Computed values

Q: What does DFT-PBEsol give for γ-titanium aluminide [P4/mmm]?
A: The bulk modulus is 121 GPa.
In the lab, TiAl (γ, P4/mmm) shows a bulk modulus of 111 GPa.

Q: What does PW91 give for Sn2SSe [P4/mmm] (at the lattice parameters of Cd2SSe)?
A: The bulk modulus is 108 GPa.

Q: What does PET-OMat-S (machine-learned potential) give for HfZr2CN2 [P3m1]?
A: The bulk modulus is 232 GPa.

Q: What does DFT-PBEsol give for Ba3HfTi2O9 [Cmm2]?
A: The bulk modulus is 149 GPa.

Q: What does MACE-MPA-0 (machine-learned potential) give for CaOsO2S [P4/mmm] (remark: doubtful: it relaxed to a cell whose proportions differ from the given one's by over 8%)?
A: The bulk modulus is 147 GPa.

Q: What does DFT-PBEsol give for In2GaSb3 [P3m1]?
A: The bulk modulus is 45 GPa.

Task: estimate the DFT-PBE result for TaMoN2 [Pmm2].
Answer: bulk modulus 338 GPa

Task: estimate the PET-OMat-S (machine-learned potential) result for TaNbAsN [Pc].
Answer: bulk modulus 130 GPa